DFT results

According to r2SCAN meta-GGA, Mg2Rh3In (P4/mmm) has a mean atomic volume of 15.3 A^3/atom.
At the DFT (PBEsol) level, N substituting for C in MgScZr2C (P4/mmm) (1 in 6) shows an electronic DOS in a window of about ±0.4 eV centered on the Fermi energy of 0.687 states/eV per atom.
According to DFT (PBEsol), a cadmium substitutional on silver (CdAg) in CaAgBi (Cmc21) (1-in-8 replacement) has a substitution energy E_sub of 0.58 eV.
At the DFT-LDA level, a neutral vacant phosphorus site (VP) (next to 3 Al and 1 Ga) in GaAl2N2P (P1) (24-atom host supercell) shows a theoretical E_LUMO − E_HOMO of 0.000 eV.
According to HSE06 hybrid DFT, Ga2GeS (I-42d) has a theoretical widest DOS gap near the Fermi level E_F of 1.567 eV and a theoretical E_LUMO − E_HOMO of 1.567 eV.
According to r2SCAN meta-GGA, RbLiSnCl6 (P312) has an enthalpy of formation of -1.63 eV/atom.
According to r2SCAN meta-GGA, LiMnF4 (110) (P21/c) (8.5 Å thick) has a largest atomic spin magnetic moment of 3.445 Bohr magnetons.
At the HSE06 hybrid DFT level, ordered Hf0.5Ti0.5O2 (I41md) shows a mean atomic volume of 11.4 A^3/atom.
At the r2SCAN meta-GGA level, a neutral silicon antisite on the tungsten site (SiW) (15-fold site) in W9NiSi6 (C2) (32-atom supercell, referenced to the pure elements) shows a ΔE_f of 1.43 eV.
At the BLYP level, a silver substitutional on iridium (AgIr) (site 1 of 4) in ScTi2Ir9 (P4/mmm) (doped with 5.56% silver) shows an electronic DOS in a window of about ±0.4 eV centered on the Fermi energy of 0.823 states/eV per atom.
At the AM05 level, ordered Sc0.2In0.6Ga0.2N (R3m) shows an electron band mass of 0.11 m_0.
At the r2SCAN meta-GGA level, Nb3AsP2 (010) (Fdd2) (10.7 Å thick) shows an average nearest-neighbour interatomic distance of 2.498 Å, a slab thickness d between the centres of the outermost atoms of 9.609 Å and a minimum atomic pair distance r_min of 2.378 Å.
At the r2SCAN meta-GGA level, RbSrCl3 (001) (Pnma) (3.8 Å thick) shows a theoretical minimum direct band gap of 4.909 eV.
At the DFT (PBEsol) level, Mo substituting for Ti in β-Ti3Au (Pm-3n) (1 in 24) shows a substitution energy E_sub of 0.23 eV.
At the r2SCAN meta-GGA level, Sc4O5 (I4/m) shows a mean atomic volume of 11.6 A^3/atom.
At the optB88-vdW level, LaCuSTe (P21/c) shows a theoretical energy band gap of 0.43 eV.
According to DFT-LDA, Si5CGe4 (010) (Cm) (3.7 Å thick) has an ionization potential (IP) of 5.17 eV.
According to r2SCAN meta-GGA, a neutral silver antisite on the tin site (AgSn) in Ag2SnBiTe4 (P2/m) (32-atom supercell, referenced to the pure elements) has a ΔE_f of 0.86 eV.
At the HSE06 hybrid DFT level, YTi2Co3 (110) (P4/mmm) (8.4 Å thick) (remark: doubtful: it includes the strain energy of another functional's geometry) shows a surface energy of 1.85 J/m2.
According to optPBE-vdW, a neutral vacant arsenic site (VAs) in In3AsS2 (Immm) (30-atom host supercell) has an electronic DOS in a window of about ±0.4 eV centered on the Fermi energy of 0.258 states/eV per atom.
At the HSE06 hybrid DFT level, a neutral vacant lanthanum site (VLa) (12-fold site) in La3Pt4Zn4 (C2/m) (33-atom supercell, referenced to the pure elements) (remark: doubtful: it includes the strain energy of another functional's geometry) shows a ΔE_f of 3.24 eV.
At the DFT (PBEsol) level, Hf6NO (R-3) shows a compression modulus of 159 GPa.
At the HSE06 hybrid DFT level, SrPd2Au4 (100) (I4/mmm) (3.5 Å thick) (remark: doubtful: it includes the strain energy of another functional's geometry) shows a surface energy of 1.12 J/m2.
According to MACE-MPA-0 (machine-learned potential), KLaTa2O6 (Fm-3m) has an enthalpy of formation of -2.91 eV/atom.